r2SCAN run on CaBe8N6 (space group R-3) finished: calculated least direct gap = 2.74 eV
r2SCAN run on Cu₂NiAl (space group P4/mmm) finished: formation energy = -0.29 eV per atom
r2SCAN run on Sr₅Rh₁₆O₃₂ (space group Cm) (remark: the magnetic order is undecided) finished: net magnetic moment = 0.00 μB per atom
r2SCAN run on Pd₃Ge(011) surface (space group Pnma) finished: surface energy = 1.37 J/m²
HSE06 run on LiCaZnAlO4 (space group I-4) finished: calculated least direct gap = 5.20 eV, density = 3.69 g/cm³, energy above competing phases = 48 meV/atom
r2SCAN run on CuAg5 (space group Cmmm) finished: shear modulus = 30 GPa, Young's modulus = 82 GPa
r2SCAN run on Ag₂Ir₂O₇ (space group Fd-3m) finished: shear modulus = 89 GPa, Young's modulus = 229 GPa
r²SCAN+rVV10 run on InSnNb₂S₄ (space group P-3m1) finished: formation energy = -0.99 eV per atom
PBEsol run on CaRh3Zn2 (space group P6/mmm), (30-31) surface finished: surface energy = 1.60 J/m²
r²SCAN+rVV10 run on CsNi3In4 (space group R-3m) finished: bulk modulus = 34 GPa
r2SCAN run on Ba₃MgSi₂O₈ (space group Fd-3) finished: formation energy = -3.03 eV per atom
r2SCAN run on Sc6Hf3C8 (space group P-31m) finished: density = 6.45 g/cm³, energy above competing phases = 103 meV/atom, cohesive energy = 6.82 eV/atom, states at Fermi level = 0.56 per eV per atom